NbTaPdSe6 [Cm] / PBE+D3(BJ) / heat of formation -0.68 eV per atom
SnPb2CdZnSe5 [Cm] / GGA-PBE / heat of formation -0.47 eV per atom
HfTa2Mo2C5 [C2/m] / GGA-PBE / heat of formation -0.45 eV per atom
Si2CGe [R3m] / GGA-PBE / heat of formation 0.37 eV per atom
AlGa2P2As [P3m1] / rSCAN (remark: doubtful: it includes the strain energy of another functional's geometry) / heat of formation -0.56 eV per atom
Cd2MgTe3 [P3m1] / SevenNet-0 (machine-learned potential) / heat of formation -0.63 eV per atom
ScTiC2 [R-3m] / PET-OMat-S (machine-learned potential) / heat of formation -0.55 eV per atom
hexagonal TiBaS3 [P6_3/mmc] / GGA-PBE / heat of formation -1.67 eV per atom
rock-salt YN [Fm-3m] / PET-OMat-S (machine-learned potential) / heat of formation -1.79 eV per atom [experiment: formation enthalpy -1.55 eV/atom (fcc, 298 K)]
CaZnCd2O4 [P-42m] / vdW-DF2 / heat of formation -1.93 eV per atom
NiSiAs [F-43m] / LDA / heat of formation -0.20 eV per atom
AlGaSb2 [R3m] / PET-OMat-S (machine-learned potential) / heat of formation -0.14 eV per atom
WMo3Se2Te6, sheet / GGA-PBEsol / heat of formation -0.27 eV per atom
PdRuSi4 [R-3m] / GGA-PBE / heat of formation -0.26 eV per atom
Mo3Cr [Fm-3m] / MACE-MPA-0 (machine-learned potential) / heat of formation 0.06 eV per atom
NbBiAgLiO6 [R3] / r²SCAN (remark: doubtful: it includes the strain energy of another functional's geometry) / heat of formation -1.63 eV per atom
Sr2PH [P3m1] / GGA-PBEsol / heat of formation -0.79 eV per atom
TaInS2Se2 [P2_1/c] / GGA-PBE (remark: doubtful: it includes the strain energy of another functional's geometry) / heat of formation -0.48 eV per atom
Al6ZrHf [Cmcm] / PW91 (remark: doubtful: it includes the strain energy of another functional's geometry) / heat of formation -0.44 eV per atom
Ru2Rh [C2/m] / GGA-PBEsol / heat of formation 0.00 eV per atom
Zn4CdMgO6 [Cm] / GGA-PBE / heat of formation -1.54 eV per atom
Ga3SeS2 [C2/m], sheet, 1 layer / SevenNet-l3i5+D3(BJ) (machine-learned potential) / heat of formation -0.62 eV per atom
In3Se2S [Cm], sheet, number of layers: 1 / PBE+D3(BJ) / heat of formation -0.46 eV per atom
GaInSe3 [R3m], sheet, number of layers: 1 / PBE+D3(BJ) / heat of formation -0.46 eV per atom
B6N3Sb2P [P31m] / r2SCAN+SOC / heat of formation 0.49 eV per atom
TiCdO3 [R3c] / MACE-MPA-0 (machine-learned potential) / heat of formation -2.38 eV per atom [experiment: TiCdO3 (α): formation enthalpy -294.42 kcal/mol (298 K)]
SnGaAl2Nb12 [Fm-3] / GGA-PBEsol / heat of formation -0.20 eV per atom
Ti2ZrHfMg2O10 [Cm] / SCAN (remark: doubtful: it includes the strain energy of another functional's geometry) / heat of formation -3.48 eV per atom
orthorhombic PbCsBr3 [Pnma] / PW91 (remark: doubtful: it includes the strain energy of another functional's geometry) / heat of formation -1.43 eV per atom
Cs2GeCl6 [Fm-3m] / PW91 (remark: doubtful: it includes the strain energy of another functional's geometry) / heat of formation -1.45 eV per atom [experiment: formation enthalpy -1451 kJ/mol (single crystal, 298 K)]
Sn2HfGeO8 [P2/m] / rSCAN (remark: doubtful: it includes the strain energy of another functional's geometry) / heat of formation -2.37 eV per atom
Sn3S2 [P2_1/m] / vdW-DF-cx / heat of formation -0.34 eV per atom